Calculated properties

Within r2SCAN meta-GGA, orthorhombic Mg2OS (Pmmn, no. 59) is found to have a net magnetization of 0.00 μ_B/atom.